Computed values

Fe2K3Se4 (Pnma) by r²SCAN+rVV10 => mean phonon frequency (K) 113 cm-1, mean phonon frequency (Fe) 190 cm-1, mean phonon frequency (Se) 126 cm-1
MnAsO4·H2O (C2/c) by r²SCAN+U => mean phonon frequency (Mn) 277 cm-1, mean phonon frequency (H) 1686 cm-1, mean phonon frequency (As) 329 cm-1, mean phonon frequency (O) 461 cm-1
ErSeI (Pmmn) by r²SCAN+rVV10 => mean phonon frequency (Er) 102 cm-1, mean phonon frequency (Se) 145 cm-1, mean phonon frequency (I) 79 cm-1
SiPN3 (P2_1) by r2SCAN => mean phonon frequency (Si) 540 cm-1, mean phonon frequency (P) 586 cm-1, mean phonon frequency (N) 680 cm-1
CrPrGe3 (P6_3/mmc) by r2SCAN => mean phonon frequency (Pr) 97 cm-1, mean phonon frequency (Cr) 194 cm-1, mean phonon frequency (Ge) 159 cm-1
BiK3O4 (P-1) by r2SCAN => mean phonon frequency (K) 131 cm-1, mean phonon frequency (Bi) 140 cm-1, mean phonon frequency (O) 339 cm-1
Te4O9 (R-3) by r²SCAN+rVV10 => mean phonon frequency (Te) 200 cm-1, mean phonon frequency (O) 431 cm-1
Sr6CaHfB6O18 (R-3) by r2SCAN => mean phonon frequency (Sr) 131 cm-1, mean phonon frequency (Ca) 225 cm-1, mean phonon frequency (Hf) 166 cm-1, mean phonon frequency (B) 896 cm-1, mean phonon frequency (O) 464 cm-1